r2SCAN+rVV10 predicts that Cl1 K5 O1 (space group No. 15) has a ⟨q_Bader⟩(K) of 0.62 e, a ⟨q_Bader⟩(O) of -1.54 e and a ⟨q_Bader⟩(Cl) of -0.97 e.
DFT (r2SCAN) predicts that Ta4 W5 (space group No. 164) has a ⟨q_Bader⟩(Ta) of 0.70 e and a ⟨q_Bader⟩(W) of -0.56 e.
r2SCAN+rVV10 predicts that La5S7 (space group C2/m) has a ⟨q_Bader⟩(La) of 1.86 e and a ⟨q_Bader⟩(S) of -1.33 e.
DFT (r2SCAN) gives Ba2 H4 Pd1 (space group No. 62) a ⟨q_Bader⟩(Ba) of 1.36 e, a ⟨q_Bader⟩(Pd) of -0.56 e and a ⟨q_Bader⟩(H) of -0.54 e.